Calculated properties

HSE06 predicts that K2CaH3F in Immm (+1% biaxial strain in the (001) plane, other dimensions held) has a calculated E_g of 4.42 eV.

r2SCAN+D3(BJ) gives Cd2HgZnSe4 in P3m1 (on the lattice of Cd2HgZnS4) a calculated E_g of 0.84 eV.

M06 gives SrAl2C2 (strontium aluminum carbide) in P-3m1 a calculated E_g of 1.93 eV.

HSE06 predicts that Ti2NbC2Si in P-6m2 has a calculated E_g of 0.00 eV.

DD-r2SCANH gives SrSnO3 (strontium tin oxide) in R-3c a calculated E_g of 4.74 eV. Experiment gives SrSnO3 (Pnma) a band gap of 4.16 eV.

PBEsol gives the Mg-Sn compound MgSn in P-6m2 (using the InSn cell parameters) a calculated E_g of 0.00 eV.

HSE06+D3 gives Ta2NbSe6H3 in Cm a calculated E_g of 2.25 eV.

HSE06 gives Ba4CaSe5 in R-3m (+1.12% shear strain between [0001] and [1-100]) a calculated E_g of 2.65 eV.

PBEsol+D3(BJ) predicts that NaAgS (sodium silver sulfide) in Cmme has a calculated E_g of 2.02 eV.

PBEsol predicts that Y2Ir2In in Immm (+3% biaxial strain in the (100) plane, other dimensions held) has a calculated E_g of 0.00 eV.

r2SCAN+D4 predicts that Cu2O (copper oxide) in Cmcm has a calculated E_g of 0.72 eV. Experimentally, Cu2O (phase not stated) has a band gap of 2.1 eV (direct, formed by oxidation in air at 1000-1030 C).

TASK gives MgCd2S3 in P-3m1 (+1.5% biaxial strain in the (0001) plane) a calculated E_g of 2.18 eV.

SCAN gives Ta4SbC2As in P-6m2 a calculated E_g of 0.00 eV.

DD-RSH-CAM gives Bi3SbS4F4 in Pm a calculated E_g of 2.55 eV.

optB86b-vdW predicts that Mg2HgZn2O5 in R3m (at 6 GPa) (remark: doubtful: the gap is so narrow that the bands may be crossed or inverted) has a calculated E_g of 0.07 eV.

r2SCAN+SOC gives MoSi2-type Au2Al (+3% equibiaxial strain in (110)) a calculated E_g of 0.00 eV. When unstrained Au2Al (phase not stated) is measured, the band gap is 0 eV (metallic, no gap).